At the r²SCAN+rVV10 level, the 121Sb Mössbauer effect in In7AlSb8 (F-43m, #216) shows an average isomer shift relative to InSb of 0.61 mm/s.